Computed values

compound & case & theory & result \\
\hline
gaseous CaH⁺ & singlet, cation of: calcium monohydride & ωB97X-D3(BJ) & Hirshfeld charge q(Ca) 1.26 e; Hirshfeld charge q(H) -0.26 e \\
gaseous Ca(OH)2⁻ & doublet, anion of: dihydroxocalcium & ωB97X-D3(BJ) & Hirshfeld charge q(Ca) -0.02 e; sum of the O and H Hirshfeld charges in each hydroxo ligand -0.49 e; Hirshfeld spin population ρ_spin(Ca) 0.97; spin population on each coordinated hydroxide from Hirshfeld analysis 0.01 \\
gaseous Ca(allyl)⁻ & singlet, anion of: (allyl)calcium & ωB97X-D3(BJ) & Hirshfeld charge q(Ca) -0.42 e; sum of Hirshfeld atomic charges over the allyl ligand -0.58 e \\